With DFT (r2SCAN), we obtain for a (100)-oriented orthorhombic Mg₂TaN₃ surface (Cmc2₁) a γ_surf of 1.33 J m-2. Calculations on Mg2Mn(CN2)3 (P-3m1) with DFT (r2SCAN) yield a max. atomic moment of 4.18 μB, a saturation magnetization of 0.00 T and an E(lowest non-FM order) − E(FM) of -26 meV per magnetic atom. Calculations on the (311) surface of WMo2Tc (Fm-3m) with DFT (r2SCAN) yield a γ_surf of 3.25 J m-2. With Boltzmann equation in r2SCAN+rVV10, we obtain for monoclinic K₂MnV₂O₇ (C2/c) (remark: without scattering by spins) a κph anisotropy ratio (max/min, 300 K, r2SCAN-BTE) of 1.28, a 300 K lattice thermal conductivity (LTC) in the lowest-κ direction from r2SCAN Boltzmann transport calculations of 1.16 W m-1 K-1 and a mean phonon thermal conductivity κph at 300 K calculated using r2SCAN with van der Waals corrections of 1.28 W m-1 K-1. Calculations on monoclinic ZnSc₈Ti₉N₁₈ (C2/m) with r2SCAN, from the optical spectrum yield a plasma frequency of the conduction electrons of 4.43 eV. In experiments on CuGa0.5Al0.5Se2 (alloy, I-42d), the electronic permittivity is 5.44 (single crystal, along c, from reflectivity at 3000-4000 cm-1, infrared reflectivity). Calculations on tetragonal ordered CuGa₀.₅Al₀.₅Se₂ (I-42m) with DFT (r2SCAN) yield an electronic contribution to the dielectric constant from r2SCAN of 8.23. With r2SCAN+rVV10, we obtain for orthorhombic Be₃SiAs₂Te₂ (Pmma) a calculated density of 4.64 g cm⁻³, a ΔE vs. competing phases of 49 meV atom⁻¹ and a cohesive energy of 3.78 eV atom⁻¹. With DFT (r2SCAN), we obtain for orthorhombic Cs₂RbCdGaTe₄ (P2₁2₁2₁) (temperature: 300) a max. principal κL (300 K, BTE, r2SCAN) of 0.31 W m-1 K-1, a lattice contribution to the thermal conductivity at 300 K (directional average, single isotope per element, r2SCAN + BTE) of 0.26 W m-1 K-1, a τ_4ph⁻¹/τ_tot⁻¹ for heat-carrying modes (r2SCAN-BTE, T = 300 K) of 9.9 %, a phonon MFP at 50% of cumulative κL at 300 K from the Boltzmann transport equation with r2SCAN of 10.8 nm, an a-axis lattice thermal conductivity at 300 K (r2SCAN, phonon BTE) of 0.22 W m-1 K-1 and a lattice thermal conductivity along the b axis at 300 K (BTE, r2SCAN) of 0.31 W m-1 K-1. Calculations on a (0001)-oriented hexagonal HgTaSe₂ surface (P-6m2) with r2SCAN+rVV10 (remark: perhaps lowered by a distortion) yield a γ_surf of 0.24 J m-2. Calculations on a (112)-oriented tetragonal ordered Hg₀.₅Cd₀.₅Sb₀.₅P₁.₅ surface (P4₁) with DFT (r2SCAN) (remark: may be polar) yield a γ_surf of 0.42 J m-2. Calculations on tetragonal Nb₂Se (P4/nmm) with DFT (r2SCAN) yield a magnetic moment per atom of 0.00 μB per atom. With DFT (PBEsol), we obtain for monoclinic BiRe₂O₆ (C2/c) an intrinsic resistivity at 300 K of 39.4 μΩ-cm.